Calculated properties

monoclinic strontium titanium tantalum oxide Sr₂TiTaO₆ (space group P2₁/c) / r2SCAN+U / largest site-resolved magnetic moment: 0.64 μ_B / volume magnetization μ_0M: 0.00 T / magnetic energy difference ΔE = E_other − E_FM (lowest-energy other order): -5 meV per magnetic atom
monoclinic iron vanadium oxide Fe₂VO₅ (space group C2/c) / HSE / HSE06-calculated average altermagnetic (AM) splitting of opposite-spin bands: 0.240 eV
monoclinic SrHfPtAu₂ intermetallic (space group C2/c) / r²SCAN / net spin moment: 0.0 μ_B/atom
hexagonal Ni₄S₃Se (space group P-6m2), double counting: fixed, bands: r2scan, kelvin: 600 / r2SCAN+DMFT at 600 K with a fixed double counting / magnetic-ion share of the DMFT DOS at the gap edge where that share is smaller (0 if gapless or if a wide band sets the gap): 0.00 %
wurtzite AsIn / r2SCAN+rVV10 / mass density: 5.60 g/cm3 / crystal binding energy relative to isolated atoms: 3.21 eV atom⁻¹ [experimental value: AsIn (F-43m): cohesive energy 3.1 eV per atom (298 K); AsIn (phase not stated): density 5.67 g/cm³ (single crystal, 4 K)]
tetragonal ZrFeCo₄Al₂ intermetallic (space group P4/mmm), (001) surface plane / r²SCAN / γ_surf: 2.5 J m⁻²
Lu3Fe2Si3 (space group Cmcm) / r2SCAN, for its lowest face / surface formation energy per unit area: 1.28 J m⁻² / Φ: 3.04 eV
tetragonal BrCd₄IP₂ (space group I-42m) / HSE / computed bandgap energy: 1.9 eV
monoclinic cobalt gold molybdenum telluride CoAu₂Mo₂Te₅ (space group P2₁/m) / r2SCAN+rVV10 / largest site-resolved magnetic moment: 2.12 μ_B / volume magnetization μ_0M: 0.05 T / abs(P(E_F)): 21 % / magnetic energy difference ΔE = E_other − E_FM (lowest-energy other order): 67 meV per magnetic atom
Fe5PdGa6 (space group Immm), no spin / r²SCAN / mass density: 9.21 g/cm3 / crystal binding energy relative to isolated atoms: 3.62 eV atom⁻¹ / total density of states (TDOS) at E_F: 0.95 per eV per atom
rock-salt HV(100) (space group Fm-3m) / r²SCAN / E_vac − E_F: 4.0 eV
orthorhombic Al₂B₃HO₈ (space group Fmm2) / r²SCAN / formation energy from the elements: -2.6 eV atom⁻¹
monoclinic calcium iron oxide Ca₅Fe₆O₁₄(22-1) (space group Cm) / r²SCAN / γ_surf: 1.0 J m⁻²
corundum-type Ga₂O₃ / r2SCAN+rVV10 / mass density: 6.50 g/cm3 / crystal binding energy relative to isolated atoms: 5.06 eV atom⁻¹ [experimental value: density 6.4 g/cm³ (α); Ga2O3 (C2/m): cohesive energy 4.94 eV per atom (heats of formation)]
orthorhombic strontium indium aluminum oxide SrInAlO₄ (space group Pnma) / PET-MAD, harmonic, on a structure that the potential relaxed and DFT didn't / lowest zone-center optical phonon frequency (MLIP, imaginary shown as negative): 56 1/cm / highest zone-centre mode wavenumber from an ML force field neglecting LO/TO splitting: 780 1/cm / phonon ω_min over cell-doubling q (ML potential, < 0 if imaginary): 38 1/cm / wavenumber of the largest imaginary mode from a machine-learned force field (written as negative, 0 if absent): 0 1/cm / maximum phonon frequency (machine-learning potential): 831 1/cm / average vibrational frequency calculated with a machine-learned force field: 362 1/cm
trigonal manganese tin sulfide MnSnS₂ (space group P-3m1) / r2SCAN+rVV10 / net spin moment: 0.0 μ_B/atom
rhombohedral magnesium vanadium oxide Mg₄V₃O₇ (space group R-3) / r2SCAN+U / stabilisation energy of spiral magnetic order with respect to the lowest-energy collinear order: 6.0 meV per magnetic atom / magnitude of the spin-spiral wave vector q: 308 ° per nm / modulation period of the spiral spin structure: 12 angstrom / angular deviation δθ from collinearity for the nearest twisted spin pair in the magnetic spiral: 79 degrees
rhombohedral As₂CaO₆ (space group R3) / TASK / computed difference between the minimum direct gap and the fundamental gap with the TASK functional: 0.00 eV
triclinic Ag₂CuO₄Se (space group P-1) / r2SCAN+rVV10 / net spin moment: 0.0 μ_B/atom
Mg4Hf2TaV2N9 (space group C2/m), double counting: fixed, bands: pbesol, kelvin: 600 / PBEsol+DMFT at 600 K with a fixed double counting, paramagnetic / band gap of the paramagnetic state from DMFT: 0.0 eV / m*/m_DFT from DMFT: 2.46 / Sommerfeld coefficient γ per formula unit from DMFT: 33.2 mJ/(mol K²) / maximum single-axis long-lived local moment of the paramagnetic phase from DMFT: 1.13 μ_B / largest equal-time local moment along one axis in DMFT: 1.98 μ_B
Ba3BiSnO4 (space group P4/nmm) / r²SCAN / largest site-resolved magnetic moment: 0.23 μ_B / volume magnetization μ_0M: 0.02 T / abs(P(E_F)): 37 % / magnetic energy difference ΔE = E_other − E_FM (lowest-energy other order): 14 meV per magnetic atom
monoclinic zinc gallium titanium oxide ZnGa₂TiO₆ (space group Cm), no spin / r²SCAN / mass density: 5.55 g/cm3 / crystal binding energy relative to isolated atoms: 5.25 eV atom⁻¹
Cr3Al2Ge (space group P-3m1), (11-20) surface / r²SCAN / γ_surf: 1.1 J m⁻²
orthorhombic cesium thallium niobium selenide Cs₂TlNbSe₄ (space group P2₁2₁2₁) / HSEsol / mean atomic volume: 36 Å3/atom